BEEF-vdW predicts that a (112̄0) slab of Ti₂NbAl₃ (P3̄m1, trigonal) (6.8 Å slab) (remark: doubtful: it includes the strain energy of another functional's geometry) has a surface energy of 1.76 J/m².

TPSS predicts that a (010) slab of InAl₂Sb₃ (Imm2, orthorhombic) (13.3 Å slab) (remark: doubtful: it includes the strain energy of another functional's geometry) has a surface energy of 0.54 J/m².

EAM (force field) gives a (100) slab of WCo₂Ni (I4̄m2, tetragonal) (5.3 Å slab) a surface energy of 2.15 J/m².

vdW-DF-cx predicts that a (001) slab of lithium superoxide (Pbca, orthorhombic) (7.4 Å slab) (remark: doubtful: it includes the strain energy of another functional's geometry) has a surface energy of 0.45 J/m².

r²SCAN predicts that a (101̄0) slab of MgLaCu (P6̄2m, hexagonal) (19.8 Å slab) has a surface energy of 1.09 J/m².

SCAN+rVV10 gives a (100) slab of C49 zirconium disilicide (5.5 Å slab) (remark: doubtful: it includes the strain energy of another functional's geometry) a surface energy of 2.28 J/m².

GGA-PBEsol gives a (001) slab of ScPd₄Au₅ (P1̄, triclinic) (6.1 Å slab) a surface energy of 1.51 J/m².

HSE06 predicts that a (112̄0) slab of LiAuH₂ (R3̄m, rhombohedral) (11.0 Å slab) has a surface energy of 0.29 J/m².

GGA-PBEsol gives a (112̄0) slab of FeCo₆Pd (P3m1, trigonal) (3.8 Å slab) a surface energy of 2.60 J/m².

PET-OMat-S (machine-learned potential) predicts that a (010) slab of Ni₂AuAgSn₄ (C2/m, monoclinic) (10.2 Å slab) has a surface energy of 0.79 J/m².

TM predicts that a (110) slab of RuRh₂Pt (P4mm, tetragonal) (7.6 Å slab) (remark: doubtful: it includes the strain energy of another functional's geometry) has a surface energy of 3.08 J/m².

vdW-DF3-opt2 gives a (110) slab of NbRhCuIn (F4̄3m, cubic) (6.7 Å slab) (remark: doubtful: it includes the strain energy of another functional's geometry) a surface energy of 1.85 J/m².

GGA-PBEsol gives the (101) surface of Sc3PtNi2 (P4/mmm) (12.0 Å film) a surface energy of 1.90 J/m².

r²SCAN predicts that a (100) slab of TiPd₃ (I4/mmm, tetragonal) (7.7 Å slab) has a surface energy of 2.00 J/m².

OFR2 predicts that the (001) surface of Ni3P (Cmcm) (16.4 Å film) (remark: doubtful: it includes the strain energy of another functional's geometry) has a surface energy of 2.13 J/m².

SevenNet-0 (machine-learned potential) predicts that a (110) slab of Au₅Ag₄Zn (P4/mmm, tetragonal) (8.1 Å slab) has a surface energy of 0.80 J/m².

r²SCAN gives a (100) slab of Ag₂In₃ (C2/m, monoclinic) (4.5 Å slab) a surface energy of 0.53 J/m².

r²SCAN predicts that a (100) slab of GdRuSi (P4/nmm, tetragonal) (4.2 Å slab) (remark: doubtful: it includes the strain energy of another functional's geometry) has a surface energy of 1.68 J/m².

GGA-PBEsol predicts that a (010) slab of RbCo₃O₆ (C2/m, monoclinic) (8.4 Å slab) has a surface energy of 1.16 J/m².

MACE-MPA-0 (machine-learned potential) predicts that a (100) slab of BaFeSi₃ (I4mm, tetragonal) (8.5 Å slab) has a surface energy of 0.85 J/m².

GGA-PBEsol predicts that a (001) slab of NiV₂S₄ (C2/m, monoclinic) (10.4 Å slab) has a surface energy of 1.80 J/m².

GGA-PBEsol predicts that a (101̄1) slab of RaAs₂O₆ (P3̄1m, trigonal) (3.5 Å slab) has a surface energy of 0.38 J/m².

HSE06 predicts that a (0001) slab of Zn₆InGa₈ (R3̄, rhombohedral) (9.4 Å slab) (remark: doubtful: it includes the strain energy of another functional's geometry) has a surface energy of 0.52 J/m².

GGA-PBEsol gives the (10-11) surface of Li2ZrF6 (P-31m) (6.3 Å film) a surface energy of 0.32 J/m².